amorphous InGaZnO4 generated with a cooling rate of 270 K/ps, In atom (neighbours O at 2.02, 2.10, 2.12, 2.14 and 2.43 Å; nearest metal Zn at 2.89 Å; 2.45 Å from the defect) at an O vacancy (charge +2; the missing O was bonded to 2 In and 1 Zn; nearest metals Zn at 2.0 Å, In at 2.5 Å, In at 2.6 Å, Zn at 2.8 Å and Zn at 3.0 Å) / r²SCAN ΔSCF (remark: not checked against measurements; a learned potential made the glass; includes a lasting rearrangement of the glass; without the cell's charged background, about 0.2 eV higher per unit of positive charge) / ΔBE(In 3d) relative to the In mean in the defect-free film 0.17 eV